DFT results

zircon-type LuVO4, vanadium self-interstitial | r2SCAN with HSE06 band edges | emission linewidth at room temperature for electron capture by the +3 charge state: 0.54 eV
SrWON2 (No. 1), S_N, Wyck. 1a, frac. coords. 0.26 0.71 0.74 | r2SCAN with HSE06 band edges (remark: further charges may be stable) | 300 K emission peak width (FWHM) for capture of a VBM hole by the -1 charge state: 0.28 eV
KNa2P3O9 (No. 2), F_O, site multiplicity 2, Wyckoff letter i, coordinates 0.39, 0.11, 0.23 | r2SCAN with HSE06 band edges | 300 K emission peak width (FWHM) for capture of a VBM hole by the -1 charge state: 0.90 eV
K2Mg2AsP (No. 99), Va_P | r2SCAN+rVV10 with HSE06 band edges | emission linewidth at room temperature for electron capture by the +2 charge state: 0.34 eV
triclinic La2W2O9, N_O, site multiplicity 2, Wyckoff letter i, coordinates 0.49, 0.15, 0.72 | r2SCAN with HSE06 band edges (remark: further charges may be stable) | emission linewidth at room temperature for electron capture by the 0 charge state: 0.71 eV
MgGeAs2 (I-42d), Ge vacancy | r2SCAN with HSE06 band edges (remark: further charges may be stable) | 300 K emission peak width (FWHM) for capture of a VBM hole by the -2 charge state: 0.41 eV
Zn3WN4 (No. 31), Va_W | r2SCAN with HSE06 band edges (remark: further charges may be stable) | 300 K emission peak width (FWHM) for capture of a VBM hole by the +1 charge state: 0.64 eV
Pb5ZrTi4O15 (No. 35), N_O, Wyck. 8f, x/a = 0.25, y/b = 0.35, z/c = 0.35 | r2SCAN with HSE06 band edges | emission linewidth at room temperature for electron capture by the 0 charge state: 0.58 eV
kyanite-type Al2GeO5, Co_Al, site multiplicity 2, Wyckoff letter i, coordinates 0.04, 0.32, 0.3 | r2SCAN with HSE06 band edges | emission linewidth at room temperature for electron capture by the +1 charge state: 0.62 eV
AgCd2AlS4 (No. 121), Fe_Al | r2SCAN with HSE06 band edges | 300 K emission peak width (FWHM) for capture of a VBM hole by the -1 charge state: 0.28 eV
Ag2MgSnS4 (No. 111), Sb_Sn | r2SCAN with HSE06 band edges | 300 K emission peak width (FWHM) for capture of a VBM hole by the 0 charge state: 0.34 eV
Y3InO6 (R-3), Mg on In's site, site 3a at 0 0 0 | r2SCAN with HSE06 band edges | emission linewidth at room temperature for electron capture by the 0 charge state: 0.65 eV